gas-phase ligand exchange Ir(acac)(cod) + SiH2Cl2 → Ir(cod)Cl + SiH2ClOC(CH3)(CHC(CH3)(O)), acac: acetylacetonate, cod: 1,5-cyclooctadiene | ωB97M-V//ωB97X-D3(BJ) (remark: not checked against measurements) | enthalpy of reaction at 298 K: 83.2 kJ mol⁻¹ | Gibbs free energy of reaction at 100 °C and 1 bar: 70.8 kJ mol⁻¹ | Gibbs free energy of reaction at 200 °C and 1 bar: 67.5 kJ mol⁻¹ | Gibbs free energy of reaction at 300 °C and 1 bar: 64.2 kJ mol⁻¹ | Gibbs free energy of reaction at 400 °C and 1 bar: 60.8 kJ mol⁻¹